Computed values

compound; space group; case; functional; remark; result
Li5In4; P-3m1; r2SCAN structure; LAK + Boltzmann transport with a constant mean free path; not checked against measurements; "transverse orbital magnetoresistance Δρ/ρ (averaged over three axes, with field times mean free path at 100 T nm) 1.7 %; transverse orbital magnetoresistance Δρ/ρ (averaged over three axes, with field times mean free path at 1000 T nm) 33 %; longitudinal orbital magnetoresistance Δρ/ρ (averaged over three axes, with field times mean free path at 100 T nm) 0.84 %; longitudinal orbital magnetoresistance Δρ/ρ (averaged over three axes, with field times mean free path at 1000 T nm) 27 %"
amorphous HfO2 with 6.7 OH per nm²; -; "H2O adsorbed on a full inhibitor layer of chlorotrimethylsilane (bound by SiMe3Cl + H* → SiC3H9* + HCl; 2.5 per nm²), 1.19 nm² cell, gas at 10 Pa"; transition-state theory on optB88-vdW//r²SCAN+rVV10; "r2SCAN+rVV10 missed its lab check on layers' densities and losses; one patch of a glass that a learned potential made"; log10 of the equilibrium fractional coverage by the intact molecule, ignoring reactions (250 °C) -3.7
CRu3Sc; Pm-3m; -; RPBE; not checked against measurements; "electron-phonon coupling constant λ 0.325; transport electron-phonon coupling constant λ_tr 0.314; logarithmic average phonon energy ω_log 19.7 meV"
gas-phase ion-pair process e⁻ + GeH3(CF3) → GeH3⁺ + CF3⁻ + e⁻; -; -; CCSD(T)//ωB97X-D3(BJ); not checked against measurements; thermochemical threshold energy at 0 K 9.51 eV